At the GFN1-xTB (tight binding) level, ordered WS0.75Se1.25 in P3m1 ((0001) plane strained biaxially by +3%, remaining dimensions unchanged) shows an energy relative to the unstrained structure of 20.97 meV per atom and a half-trace of the in-plane stress tensor (compression negative) of 5.858 GPa.